DFT results

Formula & Case & Functional & Remark & Result \\
\hline
CH adlayer on the Al/Cu-terminated (001) surface of η2-CuAl (axis setting b < c < a) & 1.23 nm² cell & r2SCAN+rVV10//rev-vdW-DF2 & not checked against measurements; the surface itself rearranges & mean formation energy per adsorbate (5.7 per nm², against CH4(g) and H2(g)) 1.58 eV; mean formation energy per adsorbate (8.1 per nm², against CH4(g) and H2(g)) 1.69 eV; mean formation energy per adsorbate (9.7 per nm², against CH4(g) and H2(g)) 1.83 eV; mean formation energy per adsorbate (11.4 per nm², against CH4(g) and H2(g)) 2.12 eV \\
Al-terminated Ni$_2$Al$_3$(10$\bar{1}$1) with an adlayer of CN & 1.21 nm² cell & r2SCAN+rVV10//rev-vdW-DF2 & not checked against measurements; the surface itself rearranges & mean formation energy per adsorbate (9.1 per nm², against CH4(g), NH3(g) and H2(g)) 2.69 eV; mean formation energy per adsorbate (9.9 per nm², against CH4(g), NH3(g) and H2(g)) 2.79 eV \\
adlayer of TiCp on Si/Ti-terminated Ti5Si3(0001) & 1.44 nm² cell & RPBE//rev-vdW-DF2 & not checked against measurements; at best metastable in rev-vdW-DF2 & mean formation energy per adsorbate (4.9 per nm², against Ti(s), CH4(g) and H2(g)) 6.29 eV \\
θ-CuAl$_2$(101) (Al/Cu termination) with a NH$_2$ adlayer & 1.41 nm² cell & r2SCAN+rVV10//rev-vdW-DF2 & not checked against measurements; at best metastable in rev-vdW-DF2; may be far too high, as forms that rebuild the surface were set aside & mean formation energy per adsorbate (11.4 per nm², against NH3(g) and H2(g)) -0.66 eV; mean formation energy per adsorbate (12.8 per nm², against NH3(g) and H2(g)) -0.49 eV \\
Ir(100) slab with a CH$_3$O adsorbate layer & 1.19 nm² cell & r2SCAN+rVV10//rev-vdW-DF2 & at best metastable in rev-vdW-DF2; a forced packing, past saturation & mean formation energy per adsorbate (11.8 per nm², against CH4(g), H2O(g) and H2(g)) 1.62 eV \\
an adlayer of MoCp on Si-terminated Mo5Si3(110) & 1.68 nm² cell & optB88-vdW//rev-vdW-DF2 & not checked against measurements & mean formation energy per adsorbate (0.6 per nm², against Mo(s), CH4(g) and H2(g)) 4.18 eV; mean formation energy per adsorbate (1.2 per nm², against Mo(s), CH4(g) and H2(g)) 4.17 eV; mean formation energy per adsorbate (1.8 per nm², against Mo(s), CH4(g) and H2(g)) 4.23 eV; mean formation energy per adsorbate (2.4 per nm², against Mo(s), CH4(g) and H2(g)) 4.24 eV; mean formation energy per adsorbate (3.0 per nm², against Mo(s), CH4(g) and H2(g)) 4.39 eV; mean formation energy per adsorbate (3.6 per nm², against Mo(s), CH4(g) and H2(g)) 4.73 eV \\
adlayer of C$_2$H$_5$ on the Al-terminated (110) surface of D0₂₃-type ZrAl$_3$ & 1.47 nm² cell & RPBE//rev-vdW-DF2 & not checked against measurements & mean formation energy per adsorbate (0.7 per nm², against CH4(g) and H2(g)) 1.47 eV; mean formation energy per adsorbate (2.0 per nm², against CH4(g) and H2(g)) 1.43 eV; mean formation energy per adsorbate (4.1 per nm², against CH4(g) and H2(g)) 1.54 eV; mean formation energy per adsorbate (4.8 per nm², against CH4(g) and H2(g)) 1.62 eV; mean formation energy per adsorbate (5.4 per nm², against CH4(g) and H2(g)) 1.76 eV; mean formation energy per adsorbate (6.1 per nm², against CH4(g) and H2(g)) 1.89 eV \\